Ta2HfNbCo6Al2 (space group P3m1); MACE-MPA-0 (machine-learned potential); formation energy: -0.37 eV per atom
Hg4S3Se (space group P3m1); SevenNet-l3i5 (machine-learned potential); formation energy: -0.15 eV per atom
RuCo (space group Pm-3m); DFT (PBE); formation energy: 0.34 eV per atom
Ag2InGaTe4 (space group Ama2); DFT (PBE); formation energy: -0.24 eV per atom
BaPbHf2O6 (space group Pmm2); r2SCAN meta-GGA (remark: doubtful: it includes the strain energy of another functional's geometry); formation energy: -3.28 eV per atom
TiSiC2 (space group P3m1); optB88-vdW (remark: doubtful: it includes the strain energy of another functional's geometry); formation energy: -0.20 eV per atom
Pb2HfZrO6 (space group P4/mmm); DFT (PBE) (remark: doubtful: it includes the strain energy of another functional's geometry); formation energy: -2.47 eV per atom
ZrCoGe2 (space group Pmc21); DFT (PBE) (remark: doubtful: it includes the strain energy of another functional's geometry); formation energy: -0.25 eV per atom
HgSnN2 (space group R3m); PET-MAD-S 1.6 (machine-learned potential); formation energy: 0.65 eV per atom
Cr2Rh2O7 (space group Fd-3m); PBE+U; formation energy: -1.53 eV per atom
K2TaVO6 (space group P4/mmm); SCAN (remark: doubtful: it includes the strain energy of another functional's geometry); formation energy: -2.64 eV per atom
ErFeNiSi2 (space group I-4m2); DFT (PBE); formation energy: -0.68 eV per atom
In2AsSb (space group P3m1); DFT-LDA; formation energy: -0.12 eV per atom
Mg2AgBiO4 (space group Pmc21); DFT (PBE); formation energy: -1.53 eV per atom
ZnCd2S2Se (space group P3m1); MACE-MPA-0 (machine-learned potential); formation energy: -0.68 eV per atom
B2NP (space group P-6m2); PET-OMAD-S (machine-learned potential) (remark: doubtful: it includes the strain energy of another functional's geometry); formation energy: 0.15 eV per atom
NaLiZr4O8 (space group F-43m); LAK (remark: doubtful: it includes the strain energy of another functional's geometry); formation energy: -3.19 eV per atom
LiH2N (space group Fddd); MACE-MPA-0+D3(BJ) (machine-learned potential); formation energy: -0.65 eV per atom; vs experiment: LiH2N (I-4): formation enthalpy -43.5 kcal/mol (298 K)
Mg4ReGa (space group F-43m); DFT (PBEsol); formation energy: 0.66 eV per atom
SmVP4 (space group Pbam); DFT (PBE); formation energy: -0.53 eV per atom
beta-YDS; SevenNet-0 (machine-learned potential); formation energy: -3.26 eV per atom
ZnTlAlO4 (space group R3m); DFT (PBE); formation energy: -1.64 eV per atom
TaTi3Si3Ge (space group Pm); PW91 (remark: doubtful: it includes the strain energy of another functional's geometry); formation energy: -0.62 eV per atom
Hg2Sb2Te5 (space group P-3m1); rev-vdW-DF2 (remark: doubtful: it includes the strain energy of another functional's geometry); formation energy: -0.08 eV per atom
CaRu2TiO6 (space group R32); DFT (PBE); formation energy: -1.72 eV per atom
HfZr2TiO8 (space group Pmm2); AM05 (remark: doubtful: it includes the strain energy of another functional's geometry); formation energy: -3.32 eV per atom
rutile zinc difluoride (space group P42/mnm); DFT (PBEsol); formation energy: -2.30 eV per atom; vs experiment: formation enthalpy -736.4 kJ/mol (298 K)
AlBN2 (space group Cm); DFT-LDA (remark: doubtful: it includes the strain energy of another functional's geometry); formation energy: -0.62 eV per atom
PbSi4C5 (space group R3m); DFT (PBE); formation energy: 0.25 eV per atom
TiReFeNi (space group P4mm); DFT-LDA; formation energy: -0.08 eV per atom
In2TeS (space group R-3m); DFT (PBEsol) (remark: doubtful: it includes the strain energy of another functional's geometry); formation energy: -0.32 eV per atom
cesium thallium trichloride (space group Fm-3m); MACE-MPA-0 (machine-learned potential); formation energy: -1.45 eV per atom